Simulation summary

VWAl in P3m1 | r²SCAN | stiffness coefficient c11 369 GPa | stiffness coefficient c12 152 GPa | stiffness coefficient c13 103 GPa | stiffness coefficient c33 412 GPa | stiffness coefficient c44 86.6 GPa | stiffness coefficient c14 -41.6 GPa
C16H48Si8 in P-1, triclinic | HSE06 | theoretical smallest valence-to-conduction band separation at the same k-point 4.46 eV | theoretical electronic band gap Eg with SOC included 4.44 eV